Computed values

| Compound | Symmetry | Theory | Remark | Result | observed |
|---|---|---|---|---|---|
| TbPO4 | I41/amd | RPBE | - | highest phonon at Γ with LO-TO splitting 1113 cm⁻¹ | - |
| delafossite InCuO2 | R-3m, rhombohedral | PBEsol | - | highest phonon at Γ with LO-TO splitting 698 cm⁻¹ | - |
| AlTa4C3 MAX phase | - | vdW-DF3-opt2 | the same as without the splitting, since it is a metal in vdW-DF3-opt2 | highest phonon at Γ with LO-TO splitting 715 cm⁻¹ | - |
| rock salt NaBr | - | r2SCAN+rVV10 | - | highest phonon at Γ with LO-TO splitting 213 cm⁻¹; LO phonon at Γ 213 cm⁻¹ | zone-centre LO phonon = 202 cm⁻¹ (NaCl type, infrared reflection analysis) |